{"compound": "Sc-substituted rutile TiO2 (8-f.u. supercell, 2 Sc_Ti, 1 oxygen vacancy)", "system": "pseudomorphic (110) film on SnO2, lowest-energy arrangement identified, monoclinic Cm, parent rutile axes, a ≤ b", "method": "r2SCAN+rVV10", "remark": "this method missed its lab check; for one orientation of the dopants; the cell is polar, so this may be a frozen ferroelectric's response; r2SCAN+rVV10 missed a lab check of how strain shifts anatase's soft mode; undoped rutile TiO2 comes out much too soft", "a-axis soft-mode frequency [1/cm]": 118, "soft-mode frequency ωs in the b direction [1/cm]": 130, "frequency of the soft mode polarized along c [1/cm]": 141, "soft-mode fraction of the ionic dielectric constant along a": 0.15, "soft-mode fraction of the ionic dielectric tensor component ε_ion,bb": 0.22, "fraction of the c-axis ionic permittivity due to the soft mode": 0.27}
{"compound": "rutile-type TiO2", "system": "(110) film strained 25% of the way to the lattice of RhO2, space group Cmmm, the ideal rutile cell's axes a ≤ b", "method": "LDA", "remark": "the same calculation in r2SCAN+rVV10 missed its lab check; r2SCAN+rVV10 missed a lab check of how strain shifts anatase's soft mode; undoped rutile TiO2 comes out much too soft", "a-axis soft-mode frequency [1/cm]": 111, "soft-mode frequency ωs in the b direction [1/cm]": 111, "frequency of the soft mode polarized along c [1/cm]": 77, "soft-mode fraction of the ionic dielectric constant along a": 0.57, "soft-mode fraction of the ionic dielectric tensor component ε_ion,bb": 0.57, "fraction of the c-axis ionic permittivity due to the soft mode": 0.24}
{"compound": "TiO2 (anatase, 8 f.u.) with Ga on 2 of the Ti sites and 2 H in interstitial positions", "system": "relaxed to zero stress, lowest-energy configuration sampled, SG P21, axes as in ideal anatase, a ≤ b", "method": "LDA", "remark": "the same calculation in r2SCAN+rVV10 missed its lab check", "a-axis soft-mode frequency [1/cm]": 256, "soft-mode frequency ωs in the b direction [1/cm]": 256, "frequency of the soft mode polarized along c [1/cm]": 308, "soft-mode fraction of the ionic dielectric constant along a": 0.17, "soft-mode fraction of the ionic dielectric tensor component ε_ion,bb": 0.17, "fraction of the c-axis ionic permittivity due to the soft mode": 0.19}
{"compound": "8-formula-unit anatase TiO2 supercell with 4 Ce substituted for Ti", "system": "single SQS, zero stress, space group P21, ideal anatase axes with a ≤ b", "method": "LDA", "remark": "the same calculation in r2SCAN+rVV10 missed its lab check; the anatase cell is probably only metastable; the anatase cell is partly reconstructed; functionals disagree on how polar it is; one mode may be slightly unstable", "a-axis soft-mode frequency [1/cm]": 446, "soft-mode frequency ωs in the b direction [1/cm]": 446, "frequency of the soft mode polarized along c [1/cm]": 172, "soft-mode fraction of the ionic dielectric constant along a": 0.09, "soft-mode fraction of the ionic dielectric tensor component ε_ion,bb": 0.09, "fraction of the c-axis ionic permittivity due to the soft mode": 0.10}
{"compound": "8-formula-unit anatase TiO2 supercell with 3 Ge substituted for Ti", "system": "single SQS, zero stress, space group P2, ideal anatase axes with a ≤ b", "method": "r2SCAN+rVV10", "remark": "this method missed its lab check", "a-axis soft-mode frequency [1/cm]": 198, "soft-mode frequency ωs in the b direction [1/cm]": 198, "frequency of the soft mode polarized along c [1/cm]": 328, "soft-mode fraction of the ionic dielectric constant along a": 0.14, "soft-mode fraction of the ionic dielectric tensor component ε_ion,bb": 0.14, "fraction of the c-axis ionic permittivity due to the soft mode": 0.15}
{"compound": "perovskite BaTiO3", "system": "(001) film at 0% biaxial strain, space group R3m, pseudocubic axes a ≤ b", "method": "GGA-PBEsol", "remark": "the same calculation in r2SCAN+rVV10 missed its lab check; the cell is polar, so this may be a frozen ferroelectric's response; r2SCAN+rVV10 missed a lab check of how strain shifts anatase's soft mode", "a-axis soft-mode frequency [1/cm]": 163, "soft-mode frequency ωs in the b direction [1/cm]": 163, "frequency of the soft mode polarized along c [1/cm]": 165, "soft-mode fraction of the ionic dielectric constant along a": 0.20, "soft-mode fraction of the ionic dielectric tensor component ε_ion,bb": 0.20, "fraction of the c-axis ionic permittivity due to the soft mode": 0.27}
{"compound": "8-formula-unit anatase TiO2 supercell with 6 Hf substituted for Ti", "system": "SQS, no configurational averaging, zero stress, space group: C2/m, axes: ideal anatase cell, a ≤ b", "method": "LDA", "remark": "the same calculation in r2SCAN+rVV10 missed its lab check", "a-axis soft-mode frequency [1/cm]": 254, "soft-mode frequency ωs in the b direction [1/cm]": 243, "frequency of the soft mode polarized along c [1/cm]": 318, "soft-mode fraction of the ionic dielectric constant along a": 0.31, "soft-mode fraction of the ionic dielectric tensor component ε_ion,bb": 0.28, "fraction of the c-axis ionic permittivity due to the soft mode": 0.15}
{"compound": "perovskite LaScO3", "system": "(001) film at -1% biaxial strain, space group P21/m, pseudocubic axes a ≤ b", "method": "r2SCAN+rVV10", "remark": "this method missed its lab check; r2SCAN+rVV10 missed a lab check of how strain shifts anatase's soft mode", "a-axis soft-mode frequency [1/cm]": 166, "soft-mode frequency ωs in the b direction [1/cm]": 146, "frequency of the soft mode polarized along c [1/cm]": 166, "soft-mode fraction of the ionic dielectric constant along a": 0.20, "soft-mode fraction of the ionic dielectric tensor component ε_ion,bb": 0.56, "fraction of the c-axis ionic permittivity due to the soft mode": 0.36}
{"compound": "SrZrO3 (perovskite)", "system": "Pnma phase, (001) film biaxially strained by +1%, pseudocubic setting with a ≤ b", "method": "LDA", "remark": "the same calculation in r2SCAN+rVV10 missed its lab check; r2SCAN+rVV10 missed a lab check of how strain shifts anatase's soft mode", "a-axis soft-mode frequency [1/cm]": 143, "soft-mode frequency ωs in the b direction [1/cm]": 143, "frequency of the soft mode polarized along c [1/cm]": 116, "soft-mode fraction of the ionic dielectric constant along a": 0.20, "soft-mode fraction of the ionic dielectric tensor component ε_ion,bb": 0.20, "fraction of the c-axis ionic permittivity due to the soft mode": 0.29}
{"compound": "perovskite CaTiO3 with 2 La for Ca and 2 Ga for Ti in 8 formula units", "system": "one quasi-random cell, stress-free, space group Pm, pseudocubic axes a ≤ b ≤ c", "method": "r2SCAN+rVV10", "remark": "this method missed its lab check; the perovskite cell's tilts and polarity may come from its cation order; the cell is polar, so this may be a frozen ferroelectric's response", "a-axis soft-mode frequency [1/cm]": 56, "soft-mode frequency ωs in the b direction [1/cm]": 64, "frequency of the soft mode polarized along c [1/cm]": 113, "soft-mode fraction of the ionic dielectric constant along a": 0.71, "soft-mode fraction of the ionic dielectric tensor component ε_ion,bb": 0.86, "fraction of the c-axis ionic permittivity due to the soft mode": 0.12}
{"compound": "YScO3 (perovskite)", "system": "Pnma (No. 62), unstressed, pseudo-cubic axes ordered a ≤ b ≤ c", "method": "LDA", "remark": "the same calculation in r2SCAN+rVV10 missed its lab check", "a-axis soft-mode frequency [1/cm]": 191, "soft-mode frequency ωs in the b direction [1/cm]": 191, "frequency of the soft mode polarized along c [1/cm]": 126, "soft-mode fraction of the ionic dielectric constant along a": 0.27, "soft-mode fraction of the ionic dielectric tensor component ε_ion,bb": 0.27, "fraction of the c-axis ionic permittivity due to the soft mode": 0.66}
{"compound": "BaTiO3 (perovskite)", "system": "(111) film clamped to the lattice of SrRuO3, space group R3m, pseudocubic axes a ≤ b ≤ c", "method": "GGA-PBEsol", "remark": "the same calculation in r2SCAN+rVV10 missed its lab check; the cell is polar, so this may be a frozen ferroelectric's response; r2SCAN+rVV10 missed a lab check of how strain shifts anatase's soft mode", "a-axis soft-mode frequency [1/cm]": 177, "soft-mode frequency ωs in the b direction [1/cm]": 177, "frequency of the soft mode polarized along c [1/cm]": 177, "soft-mode fraction of the ionic dielectric constant along a": 0.17, "soft-mode fraction of the ionic dielectric tensor component ε_ion,bb": 0.17, "fraction of the c-axis ionic permittivity due to the soft mode": 0.72}
{"compound": "perovskite SrHfO3 with 1 Sc and 1 Nb both substituting for Hf per 8 formula units", "system": "most favorable arrangement found, cell and ions relaxed, space group P-1, referred to pseudo-cubic axes a ≤ b ≤ c", "method": "LDA", "remark": "the same calculation in r2SCAN+rVV10 missed its lab check", "a-axis soft-mode frequency [1/cm]": 147, "soft-mode frequency ωs in the b direction [1/cm]": 144, "frequency of the soft mode polarized along c [1/cm]": 144, "soft-mode fraction of the ionic dielectric constant along a": 0.15, "soft-mode fraction of the ionic dielectric tensor component ε_ion,bb": 0.13, "fraction of the c-axis ionic permittivity due to the soft mode": 0.08}
{"compound": "a (100) superlattice of rutile TiO2 and HfO2", "system": "3 and 3 cation planes in turn, stress-free, space group P2, the ideal rutile cell's axes", "method": "GGA-PBEsol", "remark": "the same calculation in r2SCAN+rVV10 missed its lab check; the cell is polar, so this may be a frozen ferroelectric's response; undoped rutile TiO2 comes out much too soft", "a-axis soft-mode frequency [1/cm]": 205, "soft-mode frequency ωs in the b direction [1/cm]": 186, "frequency of the soft mode polarized along c [1/cm]": 267, "soft-mode fraction of the ionic dielectric constant along a": 0.42, "soft-mode fraction of the ionic dielectric tensor component ε_ion,bb": 0.66, "fraction of the c-axis ionic permittivity due to the soft mode": 0.35}
{"compound": "gallium- and molybdenum-doped TiO2 anatase (2 Ga and 1 Mo in place of titanium in 8 formula units)", "system": "lowest-energy arrangement identified, unstressed, Cm, a ≤ b in the ideal anatase setting", "method": "LDA", "remark": "the same calculation in r2SCAN+rVV10 missed its lab check", "a-axis soft-mode frequency [1/cm]": 260, "soft-mode frequency ωs in the b direction [1/cm]": 159, "frequency of the soft mode polarized along c [1/cm]": 318, "soft-mode fraction of the ionic dielectric constant along a": 0.33, "soft-mode fraction of the ionic dielectric tensor component ε_ion,bb": 0.13, "fraction of the c-axis ionic permittivity due to the soft mode": 0.31}
{"compound": "RP Sr3Ti2O7", "system": "(001) film at -2% biaxial strain, space group Ccce, the ideal Ruddlesden-Popper cell's axes a ≤ b", "method": "GGA-PBEsol", "remark": "the same calculation in r2SCAN+rVV10 missed its lab check; r2SCAN+rVV10 missed a lab check of how strain shifts anatase's soft mode", "a-axis soft-mode frequency [1/cm]": 120, "soft-mode frequency ωs in the b direction [1/cm]": 120, "frequency of the soft mode polarized along c [1/cm]": 199, "soft-mode fraction of the ionic dielectric constant along a": 0.12, "soft-mode fraction of the ionic dielectric tensor component ε_ion,bb": 0.12, "fraction of the c-axis ionic permittivity due to the soft mode": 0.39}
{"compound": "anatase TiO2 co-doped with 1 Ga on Ti and 1 Cl on O sites per 16 formula units", "system": "relaxed to zero stress, lowest-energy configuration sampled, SG P1, axes as in ideal anatase, a ≤ b", "method": "r2SCAN+rVV10", "remark": "this method missed its lab check; the cell is polar, so this may be a frozen ferroelectric's response", "a-axis soft-mode frequency [1/cm]": 254, "soft-mode frequency ωs in the b direction [1/cm]": 242, "frequency of the soft mode polarized along c [1/cm]": 324, "soft-mode fraction of the ionic dielectric constant along a": 0.21, "soft-mode fraction of the ionic dielectric tensor component ε_ion,bb": 0.47, "fraction of the c-axis ionic permittivity due to the soft mode": 0.35}
{"compound": "rutile-phase TiO2 containing 1 Er and 1 Ta in place of Ti atoms per 8 formula units", "system": "lowest-energy configuration in the search, zero-stress geometry, symmetry Cm, a ≤ b along the parent rutile axes", "method": "GGA-PBEsol", "remark": "the same calculation in r2SCAN+rVV10 missed its lab check; the cell is polar, so this may be a frozen ferroelectric's response; undoped rutile TiO2 comes out much too soft", "a-axis soft-mode frequency [1/cm]": 19, "soft-mode frequency ωs in the b direction [1/cm]": 19, "frequency of the soft mode polarized along c [1/cm]": 83, "soft-mode fraction of the ionic dielectric constant along a": 0.67, "soft-mode fraction of the ionic dielectric tensor component ε_ion,bb": 0.67, "fraction of the c-axis ionic permittivity due to the soft mode": 0.45}
{"compound": "rutile-structured TiO2 with Ti-site Si substitution (1 in 8 f.u.)", "system": "pseudomorphic (110) film on MoO2, Cm symmetry, referred to the ideal rutile axes with a ≤ b", "method": "LDA", "remark": "the same calculation in r2SCAN+rVV10 missed its lab check; for one orientation of the dopants; the cell is polar, so this may be a frozen ferroelectric's response; r2SCAN+rVV10 missed a lab check of how strain shifts anatase's soft mode; undoped rutile TiO2 comes out much too soft", "a-axis soft-mode frequency [1/cm]": 170, "soft-mode frequency ωs in the b direction [1/cm]": 170, "frequency of the soft mode polarized along c [1/cm]": 142, "soft-mode fraction of the ionic dielectric constant along a": 0.31, "soft-mode fraction of the ionic dielectric tensor component ε_ion,bb": 0.31, "fraction of the c-axis ionic permittivity due to the soft mode": 0.18}
{"compound": "Ruddlesden-Popper phase Sr4Ti3O10 with 1 Al-for-Ti and 1 Nb-for-Ti substitutions per 2 formula units", "system": "lowest arrangement found, stress-free, space group Cmmm, the ideal Ruddlesden-Popper cell's axes a ≤ b", "method": "GGA-PBEsol", "remark": "the same calculation in r2SCAN+rVV10 missed its lab check; its symmetry isn't settled", "a-axis soft-mode frequency [1/cm]": 120, "soft-mode frequency ωs in the b direction [1/cm]": 120, "frequency of the soft mode polarized along c [1/cm]": 169, "soft-mode fraction of the ionic dielectric constant along a": 0.35, "soft-mode fraction of the ionic dielectric tensor component ε_ion,bb": 0.35, "fraction of the c-axis ionic permittivity due to the soft mode": 0.34}
{"compound": "perovskite SrTiO3 with 4 Ba for Sr in 8 formula units", "system": "one quasi-random cell, stress-free, space group Cc, pseudocubic axes a ≤ b ≤ c", "method": "LDA", "remark": "the same calculation in r2SCAN+rVV10 missed its lab check; the cell is polar, so this may be a frozen ferroelectric's response; omits the quantum motion that keeps real SrTiO3 non-polar", "a-axis soft-mode frequency [1/cm]": 73, "soft-mode frequency ωs in the b direction [1/cm]": 73, "frequency of the soft mode polarized along c [1/cm]": 78, "soft-mode fraction of the ionic dielectric constant along a": 0.52, "soft-mode fraction of the ionic dielectric tensor component ε_ion,bb": 0.52, "fraction of the c-axis ionic permittivity due to the soft mode": 0.40}
{"compound": "Al-substituted rutile TiO2 (8-f.u. supercell, 2 Al_Ti, 1 oxygen vacancy)", "system": "most stable of the arrangements considered, (110) epilayer, 50% of the pseudomorphic strain on SnO2, symmetry Cm, ideal rutile lattice directions, a no longer than b", "method": "LDA", "remark": "the same calculation in r2SCAN+rVV10 missed its lab check; functionals disagree on whether it's polar; the cell is polar, so this may be a frozen ferroelectric's response; r2SCAN+rVV10 missed a lab check of how strain shifts anatase's soft mode; undoped rutile TiO2 comes out much too soft", "a-axis soft-mode frequency [1/cm]": 40, "soft-mode frequency ωs in the b direction [1/cm]": 40, "frequency of the soft mode polarized along c [1/cm]": 188, "soft-mode fraction of the ionic dielectric constant along a": 0.37, "soft-mode fraction of the ionic dielectric tensor component ε_ion,bb": 0.37, "fraction of the c-axis ionic permittivity due to the soft mode": 0.27}
{"compound": "CaTiO3 (perovskite)", "system": "(110) film at +2% biaxial strain, space group Pna21, pseudocubic axes a ≤ b", "method": "LDA", "remark": "the same calculation in r2SCAN+rVV10 missed its lab check; the cell is polar, so this may be a frozen ferroelectric's response; r2SCAN+rVV10 missed a lab check of how strain shifts anatase's soft mode", "a-axis soft-mode frequency [1/cm]": 120, "soft-mode frequency ωs in the b direction [1/cm]": 120, "frequency of the soft mode polarized along c [1/cm]": 128, "soft-mode fraction of the ionic dielectric constant along a": 0.43, "soft-mode fraction of the ionic dielectric tensor component ε_ion,bb": 0.43, "fraction of the c-axis ionic permittivity due to the soft mode": 0.64}
{"compound": "8-formula-unit anatase TiO2 supercell with 1 Hf substituted for Ti", "system": "(001) film at +2% biaxial strain, space group P2, the ideal anatase cell's axes a ≤ b", "method": "r2SCAN+rVV10", "remark": "this method missed its lab check; the cell is polar, so this may be a frozen ferroelectric's response; r2SCAN+rVV10 missed a lab check of how strain shifts anatase's soft mode", "a-axis soft-mode frequency [1/cm]": 217, "soft-mode frequency ωs in the b direction [1/cm]": 217, "frequency of the soft mode polarized along c [1/cm]": 326, "soft-mode fraction of the ionic dielectric constant along a": 0.20, "soft-mode fraction of the ionic dielectric tensor component ε_ion,bb": 0.20, "fraction of the c-axis ionic permittivity due to the soft mode": 0.12}
{"compound": "rutile-phase TiO2 containing 1 Al and 1 Ta in place of Ti atoms per 8 formula units", "system": "(110) film, biaxial strain ε = -2%, minimum-energy configuration among those sampled, Cm space group, ideal rutile coordinates with a ≤ b", "method": "GGA-PBEsol", "remark": "the same calculation in r2SCAN+rVV10 missed its lab check; for one orientation of the dopants; the cell is polar, so this may be a frozen ferroelectric's response; r2SCAN+rVV10 missed a lab check of how strain shifts anatase's soft mode; undoped rutile TiO2 comes out much too soft", "a-axis soft-mode frequency [1/cm]": 60, "soft-mode frequency ωs in the b direction [1/cm]": 60, "frequency of the soft mode polarized along c [1/cm]": 216, "soft-mode fraction of the ionic dielectric constant along a": 0.26, "soft-mode fraction of the ionic dielectric tensor component ε_ion,bb": 0.26, "fraction of the c-axis ionic permittivity due to the soft mode": 0.32}
{"compound": "CaTiO3 (perovskite, 8 f.u. cell, 1 La in place of Ca, 1 Ga in place of Ti)", "system": "one SQS supercell relaxed to zero stress, P1 symmetry, pseudocubic a ≤ b ≤ c", "method": "LDA", "remark": "the same calculation in r2SCAN+rVV10 missed its lab check; the cell is polar, so this may be a frozen ferroelectric's response", "a-axis soft-mode frequency [1/cm]": 141, "soft-mode frequency ωs in the b direction [1/cm]": 79, "frequency of the soft mode polarized along c [1/cm]": 95, "soft-mode fraction of the ionic dielectric constant along a": 0.29, "soft-mode fraction of the ionic dielectric tensor component ε_ion,bb": 0.46, "fraction of the c-axis ionic permittivity due to the soft mode": 0.22}
{"compound": "Cd-alloyed SrTiO3 perovskite with 1 Cd on the Sr sublattice per 4 formula units", "system": "stress-free, space group P1, pseudocubic axes a ≤ b ≤ c", "method": "GGA-PBEsol", "remark": "the same calculation in r2SCAN+rVV10 missed its lab check; functionals disagree on how polar it is; the cell is polar, so this may be a frozen ferroelectric's response; omits the quantum motion that keeps real SrTiO3 non-polar", "a-axis soft-mode frequency [1/cm]": 27, "soft-mode frequency ωs in the b direction [1/cm]": 95, "frequency of the soft mode polarized along c [1/cm]": 81, "soft-mode fraction of the ionic dielectric constant along a": 0.98, "soft-mode fraction of the ionic dielectric tensor component ε_ion,bb": 0.20, "fraction of the c-axis ionic permittivity due to the soft mode": 0.20}
{"compound": "Sn-alloyed SrTiO3 perovskite with 2 Sn on the Ti sublattice per 8 formula units", "system": "one quasi-random cell, stress-free, space group Cmc21, pseudocubic axes a ≤ b ≤ c", "method": "r2SCAN+rVV10", "remark": "this method missed its lab check; the cell is polar, so this may be a frozen ferroelectric's response; its symmetry isn't settled; omits the quantum motion that keeps real SrTiO3 non-polar", "a-axis soft-mode frequency [1/cm]": 128, "soft-mode frequency ωs in the b direction [1/cm]": 16, "frequency of the soft mode polarized along c [1/cm]": 16, "soft-mode fraction of the ionic dielectric constant along a": 0.17, "soft-mode fraction of the ionic dielectric tensor component ε_ion,bb": 0.89, "fraction of the c-axis ionic permittivity due to the soft mode": 0.89}
{"compound": "perovskite SrSnO3", "system": "(110) film at 0% biaxial strain, space group Pnma, pseudocubic axes a ≤ b", "method": "r2SCAN+rVV10", "remark": "this method missed its lab check; functionals give different space groups; r2SCAN+rVV10 missed a lab check of how strain shifts anatase's soft mode", "a-axis soft-mode frequency [1/cm]": 149, "soft-mode frequency ωs in the b direction [1/cm]": 151, "frequency of the soft mode polarized along c [1/cm]": 151, "soft-mode fraction of the ionic dielectric constant along a": 0.30, "soft-mode fraction of the ionic dielectric tensor component ε_ion,bb": 0.15, "fraction of the c-axis ionic permittivity due to the soft mode": 0.16}
{"compound": "(001)-oriented rock-salt MgO/CaO superlattice", "system": "repeat unit of 1 then 1 cation planes, zero applied stress, space group P4/mmm, axes a ≤ b of the pseudocubic cell", "method": "LDA", "remark": "the same calculation in r2SCAN+rVV10 missed its lab check", "a-axis soft-mode frequency [1/cm]": 153, "soft-mode frequency ωs in the b direction [1/cm]": 153, "frequency of the soft mode polarized along c [1/cm]": 138, "soft-mode fraction of the ionic dielectric constant along a": 0.91, "soft-mode fraction of the ionic dielectric tensor component ε_ion,bb": 0.91, "fraction of the c-axis ionic permittivity due to the soft mode": 0.95}
{"compound": "SrTiO3 perovskite with 1 Sr on Ti sites and 1 oxygen vacancy per 8 f.u.", "system": "lowest-energy configuration found, zero stress, space group P1, pseudocubic axes with a ≤ b ≤ c", "method": "GGA-PBEsol", "remark": "the same calculation in r2SCAN+rVV10 missed its lab check; the cell is polar, so this may be a frozen ferroelectric's response; omits the quantum motion that keeps real SrTiO3 non-polar", "a-axis soft-mode frequency [1/cm]": 239, "soft-mode frequency ωs in the b direction [1/cm]": 196, "frequency of the soft mode polarized along c [1/cm]": 168, "soft-mode fraction of the ionic dielectric constant along a": 0.12, "soft-mode fraction of the ionic dielectric tensor component ε_ion,bb": 0.15, "fraction of the c-axis ionic permittivity due to the soft mode": 0.18}
{"compound": "perovskite PbTiO3", "system": "stress-free, space group P4mm, pseudocubic axes a ≤ b ≤ c", "method": "LDA", "remark": "the same calculation in r2SCAN+rVV10 missed its lab check; functionals give different forms of the perovskite cell; the cell is polar, so this may be a frozen ferroelectric's response", "a-axis soft-mode frequency [1/cm]": 79, "soft-mode frequency ωs in the b direction [1/cm]": 79, "frequency of the soft mode polarized along c [1/cm]": 142, "soft-mode fraction of the ionic dielectric constant along a": 0.73, "soft-mode fraction of the ionic dielectric tensor component ε_ion,bb": 0.73, "fraction of the c-axis ionic permittivity due to the soft mode": 0.60}